Calculated properties

pristine (111) facet of Cu, ordered monolayer of the sulfonic acid C18H38O3S (R-SO3H → RSO3* + ½ H2, R = octadecyl) by rev-vdW-DF2 (remark: this kind of calculation missed its lab check) → molecular areal density of lowest energy per molecule (candidates 3.64, 4.55 and 5.21) 4.55 molecules/nm²